formula	space group	system	theory	result
RuIrO4	P2_1/c	ε_biax = -4.5% in the (001) plane	PBEsol	density of electronic states g(E) within roughly 0.4 eV on either side of the Fermi level 0.534 states/eV per atom; strain energy per atom 65.19 meV/atom; mean biaxial stress (tension positive) -24.36 GPa
ZrPt3Se8	P2/m	-	LDA	density of electronic states g(E) within roughly 0.4 eV on either side of the Fermi level 0.283 states/eV per atom
Mo3ReS8	P-6m2	+4.5% shear strain between [1-100] and [11-20]	PBE	density of electronic states g(E) within roughly 0.4 eV on either side of the Fermi level 0.257 states/eV per atom
NbW3S2Se6	P3m1	-	vdW-DF	density of electronic states g(E) within roughly 0.4 eV on either side of the Fermi level 0.232 states/eV per atom
HfW2TiSi4	Pm	-	rSCAN	density of electronic states g(E) within roughly 0.4 eV on either side of the Fermi level 0.530 states/eV per atom
TiTaC2	P2/m	ε_[001] = -1.5%, uniaxial	PBE	density of electronic states g(E) within roughly 0.4 eV on either side of the Fermi level 0.291 states/eV per atom
W6AlSiC4	P-6m2	+2% uniaxial strain along [1-100]	LDA	density of electronic states g(E) within roughly 0.4 eV on either side of the Fermi level 0.597 states/eV per atom
TiTa2NbO8	Immm	at a pressure of 4 GPa	r2SCAN	density of electronic states g(E) within roughly 0.4 eV on either side of the Fermi level 0.484 states/eV per atom
Ta2NbN3	P-62m	ε_biax = -1.5% in the (0001) plane	PBE	density of electronic states g(E) within roughly 0.4 eV on either side of the Fermi level 0.070 states/eV per atom; strain energy per atom 12.70 meV/atom; mean biaxial stress (tension positive) -12.24 GPa
SbB2As3	P-6m2	-2% biaxial strain in the (0001) plane	PBE+D3(BJ)	density of electronic states g(E) within roughly 0.4 eV on either side of the Fermi level 0.256 states/eV per atom; strain energy per atom 9.737 meV/atom; mean biaxial stress (tension positive) -2.904 GPa
ReSnS2Te2	Imm2	-	PBE	density of electronic states g(E) within roughly 0.4 eV on either side of the Fermi level 0.398 states/eV per atom
Sn4Ge7Si	P3m1	ε_biax = +0.8% in the (0001) plane	optB88-vdW	density of electronic states g(E) within roughly 0.4 eV on either side of the Fermi level 0.134 states/eV per atom